DFT results

gallium(II) sulfide (GaS), isolated sheet / GLLB-SC / mean electron mass: 0.37 electron masses